Simulation summary

isolated neutral As–Lu atom pair, lowest state found, referenced to the free atoms | scalar-relativistic MP2 (remark: not checked against measurements) | interaction energy (2 Å apart): -1.085 eV | interaction energy (2.2 Å apart): -2.617 eV
isolated neutral Y–Sb atom pair, lowest state found, referenced to the free atoms | scalar-relativistic LDA (remark: not checked against measurements) | interaction energy (0.7 Å apart): 987.3 eV | interaction energy (0.8 Å apart): 591.2 eV | interaction energy (0.9 Å apart): 367.6 eV | interaction energy (1 Å apart): 238.5 eV | interaction energy (1.1 Å apart): 159.4 eV | interaction energy (1.2 Å apart): 108.1 eV